Simulation summary

Zr2CSb (space group R-3m) by r²SCAN -> interband ε2 (0.5 eV) 48, interband ε2 (0.75 eV) 41, interband ε2 (1 eV) 35, interband ε2 (1.25 eV) 19, interband ε2 (1.5 eV) 14, interband ε2 (2 eV) 17
Rb2KPbBr6 (space group P21/c) by r²SCAN+rVV10 -> mean Bader basin volume (Rb) 29.5 Å³, mean Bader basin volume (K) 21.1 Å³, mean Bader basin volume (Pb) 21.7 Å³, mean Bader basin volume (Br) 44.1 Å³
C8H18Cl2N6O4Pt (space group P-1) by r²SCAN+rVV10 -> electrons per atom (filled shells, N 2p) 3.6, band centre from the valence band top (filled shells, N 2p) -5.68 eV, electrons per atom (filled shells, H 1s) 0.5, band centre from the valence band top (filled shells, H 1s) -6.63 eV, electrons per atom (filled shells, Cl 3p) 5.5, band centre from the valence band top (filled shells, Cl 3p) -2.59 eV
Sr2Ca3Ag2 (space group C2/m) by r²SCAN -> mean Bader charge (Sr) 1.11 e, mean Bader charge (Ca) 0.82 e, mean Bader charge (Ag) -2.34 e
Ca3Au2 (space group R-3) by r²SCAN -> electrons per atom (filled shells, Au 5d) 9.9, band centre from the Fermi level (filled shells, Au 5d) -4.88 eV
BaMo(PO4)2 (space group P-3) by r²SCAN+U -> mean Bader basin volume (Ba) 24.5 Å³, mean Bader basin volume (Mo) 10.5 Å³, mean Bader basin volume (P) 2.8 Å³, mean Bader basin volume (O) 15.3 Å³
Ba6ThO8 (space group Fm-3m) by r²SCAN -> calculated band gap 3.13 eV
MgCr2Se4 (space group Fd-3m) by r²SCAN -> net magnetic moment 0.86 μB/atom
MgCoGa (space group Imma) by r²SCAN -> states at the Fermi level 0.38 per eV per atom
HfTa4Ru5 (space group P4/mmm) by r²SCAN -> electrons per atom (filled shells, Hf 5d) 2.9, band centre from the Fermi level (filled shells, Hf 5d) -3.24 eV, electrons per atom (filled shells, Ta 5d) 3.8, band centre from the Fermi level (filled shells, Ta 5d) -3.60 eV, electrons per atom (filled shells, Ru 4d) 7.3, band centre from the Fermi level (filled shells, Ru 4d) -3.45 eV
KLiSe (space group P4/nmm) by HSE06 -> calculated least direct gap 3.55 eV, calculated band gap with spin-orbit coupling 3.41 eV, calculated least direct gap with spin-orbit coupling 3.42 eV
Th4NpS10 (space group I4/m) by HSE06 -> calculated band gap 2.39 eV
CrB-type HfAl (space group Cmcm) by r²SCAN -> bulk modulus 124 GPa
K4OF2 (space group Pbam) by r²SCAN -> hole mass (along c) 3.5 m_e
Zr3AuZn2 (space group P4/mmm) by r²SCAN -> colour CIELAB (L*) 79, colour CIELAB (a*) 1, colour CIELAB (b*) 7, colour CIELAB (C*) 7
Li15Au4 (space group I-43d) by r²SCAN -> states at the Fermi level 0.27 per eV per atom